DFT results

Crystal; Symmetry; Case; Theory; Remark; Result
amorphous Al2O3 on amorphous In3GaZn2O8; -; "Zn atom (bonded to 4 O at 1.89 to 2.01 Å; 6.5 Å into the amorphous In3GaZn2O8 from the interface) in a stack"; HSE06 ΔSCF; "atoms' shifts narrowly missed their lab check; one small model of the interface"; Zn 2p core-electron binding energy shift (ΔCEBE), with the a-In₃GaZn₂O₈ interior average set to zero -0.28 eV
titanium disilicide; Cmcm; boron substitutional on silicon, Si site, Wyckoff 4c, nearest neighbor Si, d_NN = 2.51 Å; RPBE; not checked against measurements; "E_f − E_f,min for B sites, Ti-rich limit bounded by zero native defect formation energy 0.76 eV; E_f − E_f,min for B sites, Si-rich limit bounded by zero native defect formation energy 0.76 eV; defect formation energy relative to the lowest-energy B site, with chemical potentials halfway between their extremes 0.76 eV"
amorphous InGaZnO₄; -; "O atom (bonded to 1 In, 1 Ga and 2 Zn; 2.87 Å from the defect) at an O vacancy (charge 0; the missing O was bonded to 1 In, 1 Ga and 2 Zn; nearest metals Ga at 1.5 Å, Zn at 1.7 Å, In at 2.3 Å, Zn at 2.6 Å and Zn at 3.3 Å)"; r2SCAN; "such values missed their lab check; a learned potential made the glass"; "C_Q (e²qQ/h) of ¹⁷O 1.18 MHz; η_Q 0.52"
Cl-covered Ni(111) at a coverage of 6.4 Cl atoms/nm², starting from the clean surface; -; reaction HCl(g) → Cl(surface) + 1/2 H2(g), A = 0.62 nm² per surface cell; r2SCAN+rVV10; this method missed its lab check; average ΔE of reaction over the coverage range from zero to the present coverage -1.60 eV
bare W(110); -; "bis(ethylbenzene)molybdenum adsorbed on a full inhibitor layer of butanal (bound by butanal → C4H7O* + ½ H2; 4.0 per nm²), less one molecule per cell,, 1.48 nm² cell, gas at 10 Pa"; transition-state theory on rev-vdW-DF2//r2SCAN+rVV10; "not checked against measurements; with estimated vibrations"; log10 of the equilibrium fractional coverage of the molecular (non-dissociated) precursor state at 250 °C, ignoring its reactions -7.0
a-InGaZnO (In:Ga:Zn = 1:2:1); -; "O atom (bonded to 1 Ga and 2 Zn; 3.52 Å from the defect) at an O vacancy (charge +2; the missing O was bonded to 1 Ga and 3 Zn; nearest metals Zn at 2.2 Å, Zn at 2.4 Å, Ga at 2.7 Å, Zn at 2.9 Å and In at 3.5 Å)"; HSE06 on r2SCAN geometries; "such values missed their lab check; a learned potential made the glass"; C_Q (e²qQ/h) of ¹⁷O 4.79 MHz
single Rh adatom on the Si-terminated surface of the MnP-type RhSi(011) slab; -; unreconstructed surface, lowest-energy termination; RPBE + transition-state theory with r2SCAN vibrations; the same calculation in r2SCAN missed its lab check on pure metals' adatoms; "log10 of the defect diffusivity perpendicular to [100] in cm²/s at 300 °C -11.2; log10(δD_s / cm³ s⁻¹) at 100 °C across [100], stoichiometric crystal -40.6; log10(δD_s / cm³ s⁻¹) at 300 °C across [100], stoichiometric crystal -29.7; log10(δD_s / cm³ s⁻¹) at 400 °C across [100], stoichiometric crystal -26.7"
initially clean Ge(100)-p(2×2) with buckled dimers after adsorption of 12.5 H atoms per nm²; -; removal of one surface atom as GeH3(g), A = 1.28 nm² per surface cell; RPBE//r2SCAN+rVV10; "not checked against measurements; a rebuilt layer, which a real surface needn't reach; an upper bound"; ΔE_removal at the most favorable site found, with any ligands drawn from the surface 2.17 eV
MoNF₅(ads) on β-Mo₂N(001) (Mo/N-term.); -; -; rev-vdW-DF2; this method missed its lab check; formation energy ΔE_f with respect to solid molybdenum and gaseous HF, NH₃ and H₂ -5.10 eV
clean rutile TiO₂(110); -; "surface Ti atom (bonded to 5 O, and to N of the adsorbate; 1.0 Å below the adsorbate-free surface's top heavy atom) beside the adsorbed product of the step Hf(NMe2)4 → Hf(NMe2)3* + NMe2*, adsorption density 0.87 nm⁻²"; HSE06 ΔSCF on r2SCAN+rVV10 geometries; "its lab check passed, but had no case like this; its calibration, in a metal, may not carry over; the product may have lower forms; less sure, as electrons probably drifted into a level that the hole pulls down; less sure for a transition metal in a compound"; Ti 2p3/2 XPS peak position on a binding-energy scale zeroed at the adsorbate-free surface's vacuum level and calibrated with one measured line 463.49 eV
Si₃N₄/Al₀.₂₅Ga₀.₇₅N structure with polar interfaces; -; "N atom (bonded to 1 H at 1.04 Å, 2 Si at 1.78 to 1.89 Å and 1 Ga at 2.17 Å; 1.5 Å into the amorphous Si3N4 from the interface at the metal face (0001) of Al0.25Ga0.75N) in a stack"; HSE06; one small model of the interface; ground-state IAO charge of N -0.91 e
dissociation of adsorbed AlHF₂ into AlF₂* and H* on Al-terminated RuAl(100); -; -; rev-vdW-DF2; -; "Al–H distance in the transition state, breaking bond 3.27 Å; ν_imag of the transition state (magnitude, slab frozen) 178 cm-1; net Bader charge of the adsorbate at the transition state -1.52 e; ZPE difference between transition state and initial state -0.08 eV"
the gas-phase dissociative electron attachment e⁻ + RhCp(CO)(py) → RhCp(py)⁻ (rearranged) + CO; -; py: pyridine; r2SCAN-D4//ωB97X-D3(BJ); not checked against measurements; reaction threshold energy from thermochemistry at 0 K 1.07 eV
wurtzite GaN alloyed with Yb at 25% of the cation sites; -; 0 GPa, Ga₃₆Yb₁₂N₄₈ quasirandom supercell, single configuration; LDA; not checked against measurements; "ε_⊥(0) relative to c at fixed strain 10.63; static dielectric constant along c at fixed strain 12.85"
OH-terminated amorphous Al₂O₃ (7.2 OH nm⁻²); -; "reaction O-H* + MoCl5 → O-MoCl4* + HCl at a full inhibitor layer of trichloro(propyl)silane (bound by Si(nPr)Cl3 + H* → SiC3H7Cl2* + HCl; 2.7 per nm²), slab cell with a surface area of 1.11 nm²"; r2SCAN+rVV10; "one patch of a glass that a learned potential made; the slab has a lower form"; "reacting H–Cl bond distance at the saddle point 1.44 Å; reacting Mo–O bond distance at the saddle point 1.83 Å; reacting O–H bond distance at the saddle point 1.35 Å; reacting Mo–Cl bond distance at the saddle point 2.70 Å"
C in place of N at the 180° domain wall on (10-10) in wurtzite AlN; -; the zigzag inversion boundary IDB*, at -2% biaxial strain across the polar axis, charge -1, one defect per 92 Å² of wall, wall moving held flat; r2SCAN on r2SCAN+rVV10 geometries; "not checked against measurements; uncorrected for its images' field, which can attract the wall"; "activation energy for the domain wall to step through the defect (easier direction) 3.561 eV; activation energy for the domain wall to step through the defect (harder direction) 3.733 eV; highest overall energy barrier for domain-wall motion past the defect in the easier direction 3.872 eV; overall energy barrier for the domain wall to pass the defect, harder direction 3.892 eV"
dissociation of adsorbed COOH into CO₂* and H* on Si-terminated TaSi₂(101̄2); -; -; optB88-vdW//rev-vdW-DF2; "not checked against measurements; the surface itself rearranges"; Δ_rE for separately adsorbed species -0.20 eV
amorphous oxide of Ga and Zn in the atomic ratio 2:1; -; "O vacancy holding one H (charge 0; as H on metal; the missing O was bonded to 2 Ga and 1 Zn; nearest metals Ga at 1.9 Å, Ga at 2.0 Å, Zn at 2.1 Å, Ga at 2.6 Å and Zn at 3.1 Å)"; LAK on r2SCAN geometries; "not checked against measurements; a learned potential made the glass; this form is never the stable one in HSE06"; "rms EPR linewidth ΔB_rms (whole pattern, In, Ga and H hyperfine structure) 88.2 mT; standard deviation σ of the entire In, Ga and H hyperfine pattern in ESR after removing the nucleus with the largest contribution 5.4 mT; spin participation number divided by the number of atoms in the cell (N ≈ 170) 0.037"
α-quartz SiO2; P3221; Ga on Si's site, charge 0, spin 1/2, about C1 symmetry, nucleus: Si with 4 O at 1.60 to 1.63 Å, 3.53 Å from the atom with the most spin; r2SCAN on HSE06 geometries; HSE06, which gave the structure, may spread the hole too far; atomic spin population (Voronoi partitioning) -0.001 electrons
gas-phase reaction Ti(N(CH3)2)2Cl2 → Ti(CH3NCH2)Cl2 + HN(CH3)2; -; -; rev-vdW-DF2//PBE0-D3(BJ); "the same calculation in ωB97M-V missed its lab check on main-group barriers; the saddle lies below the separated products"; Eyring activation enthalpy at 298 K (single step) 143.7 kJ/mol
bare MgO(100) slab; -; "etch step *Mg + *OH + HCl(g) → *Mg-Cl + H2O(g) (HCl turning OH into H2O; once the site has reacted with 1 HCl), 1.41 nm² slab model"; rev-vdW-DF2//r2SCAN+rVV10; "not checked against measurements; other bonds change too"; net energy change from separated reactants to separated products at the best site located 0.50 eV
isolated neutral Ne–Pd atom pair; -; zero of energy at infinitely separated atoms, lowest electronic state obtained; scalar-relativistic PBE0; not checked against measurements; "interaction energy at a separation of 1.1 Å 45.70 eV; interaction energy at a separation of 1.2 Å 28.73 eV; interaction energy at a separation of 1.3 Å 18.01 eV; interaction energy at a separation of 1.4 Å 11.29 eV; interaction energy at a separation of 1.5 Å 7.099 eV; interaction energy at a separation of 1.6 Å 4.485 eV"
ZnF₂(110) with a single ZnF₂ unit added; -; reaction Zn(acac)2* → Zn(acac)2(g) at the added Zn atom (originally bonded to 5 F), A = 1.65 nm² per surface cell; ωB97M-V//r2SCAN+rVV10; not checked against measurements; energy cost of releasing the etch product from the surface into the gas phase 2.79 eV
monoclinic hafnia; P2₁/c; nitrogen–carbon complex (N(O)–C(O)), charge 0, spin 1/2, on the O site with 4 Hf at a mean 2.20 Å and the O site with 3 Hf at a mean 2.08 Å, about C1 symmetry, nucleus: N with 1 C at 1.46 Å and 4 Hf at 2.09 to 2.55 Å, part of the defect, 1.46 Å from the atom with the most spin; HSE06; this charge is never the stable one; "¹⁴N HFC principal value A_ii (lowest in magnitude) -4.54 MHz; principal component of A(¹⁴N) with the second-largest magnitude -4.63 MHz; ¹⁴N hyperfine A-tensor eigenvalue with the largest absolute value 18.5 MHz; core polarisation term of the ¹⁴N isotropic HFCC -7.17 MHz"
single Hf atom on Se-deficient freestanding monolayer InSe, one Se atom removed from the top surface; -; -; HSE06+rVV10 on r2SCAN+rVV10 geometries; "not checked against measurements; may not be converged; the atom pulls one of the sheet's from its place; the highest hop lies on one face, not in the crossing; a lower state that displaces an atom of the sheet isn't counted"; energy barrier for passing through the monolayer from its lowest-energy site 1.69 eV
H-covered Si(001)-2×1; -; "reaction SiH4(g) + H* → SiH3* + H2(g) (exchange with a surface group; the molecule's Si atom gives one of its own H atoms to the leaving group, and takes the surface's) at a surface Si atom, lateral cell area of 2.36 nm²"; r2SCAN+rVV10; not checked against measurements; "pre-reaction adsorption energy, negative when bound -0.19 eV; ΔE_rxn from the separated reactants to the separated products -0.17 eV; product-complex energy relative to the separated reactants (products adsorbed, not yet desorbed) -0.19 eV; energy cost of desorbing the gaseous product from the surface 0.02 eV"
O₂ adsorbate on a distorted, bare cubic TaN(100) slab; -; adsorbed as the whole molecule, 0.65 per square nanometre; r2SCAN+rVV10; "the thin slab distorts; the surface is metastable, as it has a lower form; at best metastable, as a reacted form is lower in r2SCAN+rVV10"; "surface deformation energy 0.84 eV; deformation energy of the adsorbate 1.47 eV; interaction energy of the deformed adsorbate and surface -6.35 eV; nonlocal dispersion contribution to the adsorption energy -0.15 eV; adsorption-induced change in zero-point energy 0.06 eV; largest harmonic wavenumber of the adsorbed species 700 cm-1"
first intermediate in the cleavage of the Ga–As bond of the GaAs cluster model GaCl₂(H₂O)-AsH₂ by HBr in aqueous solution; -; "3 further explicit waters, etchant at 1 mol/L, its parts already together, a path on which the metal first binds the new group; at this point: with the bond whole and no new group other than water on the metal"; B3LYP-D4/C-PCM; -; gallium–arsenic separation along the bond to the leaving group 2.452 Å
gaseous RhCl2(OH)⁻; -; doublet, anion of: dichloro(hydroxo)rhodium; ωB97X-D3(BJ); -; "highest Hirshfeld-partitioned spin population at a single Cl center 0.06; Hirshfeld spin population on the hydroxo ligand 0.12"
methyl-terminated OSG (SiCOH) with Me/Si ≈ 0.33 (Si₃₀C₁₀O₅₅H₃₀ cell); -; reaction Si-O + HCl → Si-Cl + H-O of one molecule with one Si-O bond, site selected as typical, Si–O distance 1.62 Å, first shell of 4 O for the attacked Si and 2 Si for the leaving O, Si–O–Si = 137°; r2SCAN+rVV10; "the glass is a bond-switching model; the highest of 2 saddles; rough, as the saddle's unstable mode wasn't resolved; a higher saddle may lie on the way"; transition-state ΔZPE with respect to the free molecule and the bare glass 0.13 eV
initially bare Pt(110), after adsorbing 13.8 Cl per nm²; -; 0.87 nm² cell; r2SCAN+rVV10; "a rebuilt layer, which a real surface needn't reach; its electronic state is in doubt; r2SCAN+rVV10's magnetism here may be an artefact"; "initial mean Bader charge on lifted surface Pt with 6 bonds to added Cl -0.03 e; post-modification mean Bader charge, lifted surface Pt bonded to 6 added Cl 1.06 e"
isolated neutral He–Tl atom pair; -; zero of energy at infinitely separated atoms, lowest electronic state obtained; scalar-relativistic MP2; "not checked against measurements; lacks spin-orbit coupling, which matters here"; "interaction energy at a separation of 0.6 Å 163.4 eV; interaction energy at a separation of 0.7 Å 100.1 eV; interaction energy at a separation of 0.8 Å 63.70 eV; interaction energy at a separation of 0.9 Å 41.45 eV; interaction energy at a separation of 1 Å 27.34 eV; interaction energy at a separation of 1.1 Å 18.26 eV"